First-principles data

With DFT-PBE, we obtain for Laves phase CsBi2 (remark: doubtful) an average DOS within approximately ±0.4 eV of the Fermi level of 0.362 states/eV per atom.

With DFT-PBEsol, we obtain for a neutral Ta vacancy in TaWC2 (Pmm2) (32-atom cell) an average DOS within approximately ±0.4 eV of the Fermi level of 0.465 states/eV per atom.